DFT results

[MACE-MPA-0 (machine-learned potential)] orthorhombic NbW3Mo in Fmm2, #42, +2% [010] uniaxial strain: cell volume per atom = 16.5 Å^3/atom